[DFT-r2SCAN] Sr3Ag5S6 (space group P31m), (0001) surface, slab: large: *COOH adsorption energy ΔE from r2SCAN = -1.78 eV, *HCOO adsorption energy ΔE from r2SCAN = 0.10 eV, COOH adsorption energy minus HCOO adsorption energy with the r2SCAN meta-GGA functional = -1.870 eV
[DFT-r2SCAN] tetragonal Ga2Au2Co5 (space group I4/mmm), (001) slab, slab: large: *COOH adsorption energy ΔE from r2SCAN = -0.32 eV, *HCOO adsorption energy ΔE from r2SCAN = -0.42 eV, COOH adsorption energy minus HCOO adsorption energy with the r2SCAN meta-GGA functional = 0.09 eV
[DFT-r2SCAN] AgSe (space group Cmcm), (100) surface, slab: large: *COOH adsorption energy ΔE from r2SCAN = -0.43 eV, *HCOO adsorption energy ΔE from r2SCAN = -0.09 eV, COOH adsorption energy minus HCOO adsorption energy with the r2SCAN meta-GGA functional = -0.34 eV
[DFT-r2SCAN] hexagonal copper monoselenide (space group P6_3mc), (0001) slab, slab: large: *COOH adsorption energy ΔE from r2SCAN = -0.89 eV, *HCOO adsorption energy ΔE from r2SCAN = 0.04 eV, COOH adsorption energy minus HCOO adsorption energy with the r2SCAN meta-GGA functional = -0.92 eV
[DFT-r2SCAN] hexagonal GaCo3Ge2 (space group P6/mmm), (20-21) slab, slab: large: *COOH adsorption energy ΔE from r2SCAN = -1.61 eV, *HCOO adsorption energy ΔE from r2SCAN = -2.10 eV, COOH adsorption energy minus HCOO adsorption energy with the r2SCAN meta-GGA functional = 0.49 eV
[DFT-r2SCAN] Rb4Fe16GeAsTe14 (space group Cm), (001) surface, slab: large: *COOH adsorption energy ΔE from r2SCAN = -0.65 eV, *HCOO adsorption energy ΔE from r2SCAN = -0.95 eV, COOH adsorption energy minus HCOO adsorption energy with the r2SCAN meta-GGA functional = 0.3 eV